Simulation summary

Crystal & Case & Theory & Remark & Change in cation energy upon geometry optimization from the neutral structure [eV] \\
\hline
gaseous ScCl & name: scandium monochloride & ωB97M-V//ωB97X-D3(BJ) & a ground state's spin is unsure; spin-contaminated; not a one-electron transition, so may not be a spectrum's first strong band & -0.01 \\
gaseous WMe4 & name: tetramethyltungsten & ωB97M-V//ωB97X-D3(BJ) & - & -0.25 \\